At the r²SCAN+rVV10 level, triclinic AsS₇ (P1) shows a volume of 26.5 Å³ per atom.
At the r²SCAN+D4 level, triclinic Te₃S₂O₁₅ (P1̄) shows a volume of 12.4 Å³ per atom.
At the r2SCAN meta-GGA level, the sodium self-interstitial (Naᵢ) in triclinic Na₈Ba₃SrMg₄P₈O₃₂ (P1̄) shows a volume that one added Na atom takes up of 36.7 Å³.
At the r²SCAN+rVV10 level, rhombohedral Ag₃LaSe₃ (R3̄) shows a shear modulus of 20 GPa and a Young's modulus of 52 GPa.
According to r2SCAN meta-GGA, trigonal PdAg₇F₄ (P3m1) has a density of 8.87 g/cm³, an energy above competing phases of 27 meV/atom, a cohesive energy of 3.10 eV/atom and a states at Fermi level of 0.17 per eV per atom.
According to HSE06 hybrid DFT, trigonal W₂BiSe₄Br₃ (P312) has a computed band gap of 1.79 eV.
According to HSE06 hybrid DFT, trigonal AlMgCaPN₄ (P3₁) has a computed least direct gap of 4.73 eV.
According to r2SCAN meta-GGA, monoclinic V₇Nb₃O₂₀ (Cm) (remark: the magnetic order is undecided) has a largest atomic moment of 1.24 μB, a magnetisation of 0.37 T, a size of the spin polarisation at Fermi level of 100 % and a lead of parallel spins over the best other order of 0.0 meV per magnetic atom.